Calculated properties

Compound; Symmetry; System; Theory; Remark; Result; experimental value
IO2F; Cc; +3% equibiaxial strain in (010); HSE06+D3(BJ); doubtful: it relaxed to a cell whose proportions differ from the given one's by over 8%; min. optical phonon freq. at Γ (imag. as negative) 83.99 cm^-1; -
B6P2AsSb3; P3m1; -2.4% (10-10) biaxial strain, out-of-plane dimension fixed; r²SCAN; -; "ΔE vs. the undeformed cell 19.74 meV per atom; average in-plane stress (σxx + σyy)/2 (tensile > 0) -9.098 GPa"; -
MgO; P3m1; -; LDA; -; theoretical band gap 3.50 eV; MgO (Fm-3m): band gap 7.8 eV (direct)
AgCdZr6; Pm-3; -; MACE-MPA-0 (machine-learned potential); without LO-TO splitting; maximum zone-center phonon frequency (no LO-TO splitting) 158 cm^-1; -
Y2La3Mg; P4/mmm; -; LDA; -; density of states within about 0.2 eV of the Fermi energy 1.417 states/eV per atom; -
HgAsP; P3m1; -; GGA-PBEsol; -; "elastic modulus C44 1.69 GPa; Poisson's ratio from the Hill-averaged bulk and shear moduli 0.290"; -
ScRh2In; Fm-3m; -; SG4; -; mean atomic volume 16.1 Å³ per atom; -
Al2Ni2Ba; C2/m; -; MACE-MPA-0 (machine-learned potential); without LO-TO splitting; maximum zone-center phonon frequency (no LO-TO splitting) 323 cm^-1; -
LiNbO3-type TiZnO3; R3c; ε_[0001] = -1.5%, uniaxial; PET-OMAD-S+D3(BJ) (machine-learned potential); -; "ΔE vs. the undeformed cell 1.379 meV per atom; axial stress under uniaxial loading (tensile positive) -2.914 GPa"; -
MgCsRbBr4; I4mm; -; TASK; -; average electron effective mass 0.49 m0; -
Ge7C; Amm2; +1.6% equibiaxial strain in (001); GFN1-xTB (tight binding); -; mean atomic volume 21.8 Å³ per atom; -
ZnHg3CdSe5; R3m; -; GGA-PBEsol; -; "VRH shear modulus G 15.87 GPa; isotropic Young's modulus in the Voigt–Reuss–Hill (VRH) scheme 43.31 GPa; elastic modulus C11 77.27 GPa; elastic modulus C12 41.28 GPa; elastic modulus C13 38.39 GPa; elastic modulus C33 88.77 GPa"; -
RuPb4P4; P1; -; MACE-MPA-0 (machine-learned potential); -; bulk modulus B 48 GPa; -
Sn2ZrTe6; C2/m; -; r2SCAN+D3(BJ); doubtful: it relaxed to a cell whose proportions differ from the given one's by over 8%; E_form -0.41 eV per atom; -
ZnCo4Ti3; R-3m; -; r²SCAN; -; "density of states within about 0.2 eV of the Fermi energy 0.337 states/eV per atom; spin polarisation of the electronic states near the Fermi level 87.73 %; largest atomic spin magnetic moment 1.136 μB"; -
Ac2Cs2Se3S; Pm; -; r²SCAN; doubtful; average electron effective mass 0.54 m0; -